{"formula": "trigonal HgCoOSe", "sg": "P3m1", "xc": "LDA+U", "remark": "not the ground state", "magnetic moment [μB per atom]": 0.69}
{"formula": "SnSi2O6", "sg": "C222", "xc": "PBEsol", "theoretical min. direct gap [eV]": 3.286}
{"formula": "tetragonal BaSrZr₂O₆", "sg": "I4̄2m", "xc": "WC", "remark": "doubtful: it includes the strain energy of another functional's geometry", "heat of formation [eV atom⁻¹]": -3.52}
{"formula": "cubic ZrSn₃C₄", "sg": "P4̄3m", "case": "uniaxial [001] strain of +1.5%", "xc": "PBEsol", "theoretical min. direct gap [eV]": 1.984}
{"formula": "InAl2P3", "sg": "P3m1", "xc": "PBE", "electron effective mass m* [m0]": 0.35}
{"formula": "rhombohedral Zn₇Se₂Te₅", "sg": "R3m", "xc": "PBE", "electron effective mass m* [m0]": 0.08}
{"formula": "monoclinic ScGaN₂", "sg": "Cm", "xc": "LDA", "remark": "doubtful", "electron effective mass m* [m0]": 0.75}
{"formula": "AlOCl", "case": "sheet", "xc": "PBEsol", "valence band maximum below the vacuum level [eV]": 7.85}